1. zinc-blende GaAs, Se substitutional on As paired with a vacancy on the Ga sublattice, charge -1, spin 1/2, about Cs symmetry, nucleus: As with 3 Ga at 2.43 to 2.47 Å, with the most spin, mean of 2 alike: HSE (remark: probably depends on the cell's size; the isotropic part lacks core polarization; in a test radical the isotropic part was over 25% off the all-electron value) isotropic hyperfine coupling to arsenic-75 390 MHz, ⁷⁵As anisotropic HFCC (A∥ − A<sub>iso</sub>)/2 90.4 MHz
2. clean InP(110), reaction Ga(C2H5)3(g) → Ga(C2H5)2* + C2H5* (dissociative adsorption; Ga(C2H5)2 goes to the P atom and C2H5 to the In atom) at two top atoms that face each other across a trough (bare In and bare P), 1.47 nm² cell: r2SCAN+rVV10 Ga-P internuclear distance across the new bond in the optimized product structure 2.39 Å, C-In internuclear distance across the new bond in the optimized product structure 2.26 Å
3. hexagonal MoTe<sub>2</sub>, La substitutional on Mo: r2SCAN+rVV10 with HSE06 band edges (remark: the carriers may be the host's own; less sure for a partly filled d or f shell; this method missed its lab check) acceptor ionization energy (0/1-) 0.51 eV, E<sub>CBM</sub> - E(0/1-) 0.68 eV, E(1-/2-) - E<sub>VBM</sub> 0.79 eV, E<sub>CBM</sub> - E(1-/2-) 0.40 eV
4. gaseous RuH(PH2)(CO)4: ωB97X-D3(BJ) μ<sub>tot</sub> 2.18 D
5. C dangling bond on a C adatom above a subsurface second-layer C, back-bonded to three Si, near the interface of SiO<sub>2</sub> with the polar (0001) and (000-1) faces of 4H-SiC, 0.5 Å into the amorphous SiO2 from interface 1, the Si face, (0001), of 4H-SiC against SiO2, total charge +1, reaction: among the atoms of C-H + H in a bond of the channel, a step that breaks C-H, Si-C and Si-H and forms C-Si and C-H: r2SCAN + harmonic transition-state theory (remark: one path at one site in one model; a more direct path may be much lower; only H's modes are counted; no tunnelling; the same calculation in HSE06 missed its lab check) hydrogen/deuterium rate ratio of the forward reaction at 125 °C 2.7, hydrogen/deuterium rate ratio of the forward reaction at 400 °C 1.9, k<sub>H</sub>/k<sub>D</sub> for the reverse reaction at 125 °C 3.5, k<sub>H</sub>/k<sub>D</sub> for the reverse reaction at 400 °C 2.2
6. gas-phase oxidative addition Cu(hfac) + SiH2Cl2 → Cu(SiH2Cl)(hfac)Cl, hfac: hexafluoroacetylacetonate: PW6B95-D3(BJ)//ωB97X-D3(BJ) (remark: the same calculation in ωB97M-V missed its lab check on activation energies) enthalpy of activation at 298 K (triplet pathway, from separated reactants) 171.9 kJ mol⁻¹
7. V_Si near the fully strained Si<sub>0.5</sub>Ge<sub>0.5</sub>/Si(001) heterointerface, depth 4.8 Å in Si (interface 1), site coordinated by 4 Si: HSE (remark: one site in one model) total spin magnetization in charge state 0 0.00 μB, shortest Si-Si distance across the vacancy in charge state 0 2.95 Å
8. zinc-blende SiGe (F-43m), P on Si's site next to a vacancy of Si, an ordered alloy, net spin 0 μB at charge +1 and 1 μB at charge 0: r²SCAN (remark: the same atoms are lower as another defect; the spin is unsure; such values missed their lab check) E<sub>rel</sub> (q = +1, from the q = 0 geometry) 0.05 eV, Huang–Rhys factor in charge state +1, starting from the geometry of charge state 0 5.0, effective phonon energy at charge +1, +1/0 configuration coordinate 11 meV, E<sub>rel</sub> (q = 0, from the q = +1 geometry) 0.06 eV, Huang–Rhys factor in charge state 0, starting from the geometry of charge state +1 5.8, effective phonon energy at charge 0, +1/0 configuration coordinate 10 meV
9. freestanding ZrO<sub>2</sub> membrane with (001) faces and 6 cation layers, derived from the polar oIII polymorph (Pca2_1), polar c axis, 1×2 supercell, 2 OH⁻ adsorbed on the positive surface and as many H⁺ on the negative, 2 Nd substituting for Zr and 1 O vacancy, all per 53 Å² cell, dopants in the central layers: r2SCAN+rVV10 (remark: not checked against measurements) effective coordination number averaged over Nd sites 6.0, mean distance from Nd to its bonded neighbours 2.345 Å, average atoms-in-molecules (AIM) charge on neodymium 2.14 e, d<sub>min</sub>(Nd–Nd) 3.53 Å, minimum distance between Nd and the oxygen vacancy 1.85 Å, mean bond-vector change far from the dopant atoms 0.15 Å
10. amorphous Ga-Zn mixed oxide with a molar Ga-to-Zn ratio of 2:1, Ga atom (with a share of the trapped electrons; neighbours O at 1.87, 1.95 and 2.01 Å; nearest metal Zn at 2.49 Å; 1.68 Å from the defect) at an O vacancy (charge 0; the missing O was bonded to 2 Ga and 1 Zn; nearest metals Zn at 1.6 Å, Ga at 1.7 Å, Ga at 2.4 Å, Ga at 3.1 Å and Ga at 3.2 Å): r²SCAN (remark: a learned potential made the glass) number of s electrons gained within the atom's sphere on introducing the defect 0.13
11. non-polar orthorhombic (Pbcn) Hf0.5Zr0.5O2 with Al on 12.5% of the cation sites and Mo on 6.25% of the cation sites, stress-free, one quasi-random Hf13Zr13Al4Mo2O64 cell: r²SCAN (remark: not checked against measurements) energy relative to the polar orthorhombic Pca2_1 phase -23.7 meV per formula unit
12. aminated monoclinic HfO<sub>2</sub>(001) with 3.8 bridging NH<sub>2</sub> and 3.8 bridging OH per nm², band of the bend of OH bonded to two Hf (the 2nd highest in wavenumber of 3 such; one mode per cell) at the reacting site after the step N-H* + HfCl4 → N-HfCl3* + HCl, lateral cell size 1.1 nm²: r2SCAN+rVV10 (remark: not checked against measurements; the product may have lower forms) integrated IR absorption intensity per cell, polarised along the surface normal 0.2 km/mol